DFT results

Within PET-OMat-S (machine-learned potential), HfNb<sub>2</sub>Ge (Cmcm) is found to have a bulk elastic modulus of 154 GPa.

CdZn<sub>3</sub>O<sub>4</sub> (I-42m) was studied in SevenNet-l3i5 (machine-learned potential), where its bulk elastic modulus equals 123 GPa.

Ga<sub>6</sub>P<sub>5</sub>Sb (Cm) was studied in DFT-PBEsol, where its bulk elastic modulus equals 72 GPa.

Within DFT-PBEsol, HfTi3Pd2 (P4mm) is found to have a bulk elastic modulus of 153 GPa.

Within MACE-MPA-0 (machine-learned potential), PdCoSb<sub>4</sub> (P2<sub>1</sub>/c) is found to have a bulk elastic modulus of 88 GPa.

NiSbTe (P2<sub>1</sub>3) was studied in MACE-MPA-0 (machine-learned potential), where its bulk elastic modulus equals 75 GPa.

Within SevenNet-l3i5 (machine-learned potential), LaFeCoB2 (I-4m2) is found to have a bulk elastic modulus of 102 GPa.

Z-phase TaCrN was studied in DFT-r2SCAN, where its bulk elastic modulus equals 320 GPa.

Within SevenNet-l3i5+D3(BJ) (machine-learned potential), BaAl<sub>2</sub>S<sub>4</sub> (barium aluminum sulfide) (P4/nbm) is found to have a bulk elastic modulus of 34 GPa.

TiPtGe2 (Pmc21) was studied in PET-OMat-S (machine-learned potential), where its bulk elastic modulus equals 123 GPa.

Within PET-MAD-S 1.6 (machine-learned potential), Hf<sub>7</sub>ZrSi<sub>8</sub> (Cm) is found to have a bulk elastic modulus of 139 GPa.

Within SevenNet-l3i5 (machine-learned potential), Nb<sub>2</sub>CoAl<sub>3</sub> (P6<sub>3</sub>/mmc) is found to have a bulk elastic modulus of 159 GPa.

Ca<sub>2</sub>Al<sub>3</sub>Ga<sub>5</sub> (C222) was studied in PET-MAD-S 1.6 (machine-learned potential), where its bulk elastic modulus equals 59 GPa.

Within DFT-PBEsol, LiRuO<sub>3</sub> (P2<sub>1</sub>/m) is found to have a bulk elastic modulus of 61 GPa.

Ti4AgZn (P4/mmm) was studied in DFT-r2SCAN, where its bulk elastic modulus equals 122 GPa.

Mo<sub>2</sub>S<sub>2</sub>SeTe (Pm) was studied in rVV10, where its bulk elastic modulus equals 49 GPa.

Sc<sub>2</sub>ZnN (Cmcm) was studied in PET-MAD-S 1.6 (machine-learned potential), where its bulk elastic modulus equals 103 GPa.

LaAuSi (P-6m2) was studied in DFT-PBEsol, where its bulk elastic modulus equals 96 GPa.

Within DFT-PBEsol, LiBS<sub>2</sub> (lithium metathioborate) (I-42d) is found to have a bulk elastic modulus of 73 GPa.

Within MACE-MPA-0 (machine-learned potential), V<sub>3</sub>Cr (P4/mmm) is found to have a bulk elastic modulus of 229 GPa.

Na<sub>3</sub>Sr<sub>3</sub>AsSb<sub>2</sub> (P-62m) was studied in PET-MAD-S 1.6 (machine-learned potential), where its bulk elastic modulus equals 31 GPa.

Ca<sub>2</sub>LaInSe<sub>2</sub>S<sub>2</sub> (P2/m) was studied in DFT-PBEsol, where its bulk elastic modulus equals 49 GPa.

Within MACE-MPA-0 (machine-learned potential), MgCdTe2 (I-42d) is found to have a bulk elastic modulus of 33 GPa.

Al2S3 (R-3c) was studied in PET-MAD-S 1.6 (machine-learned potential), where its bulk elastic modulus equals 108 GPa.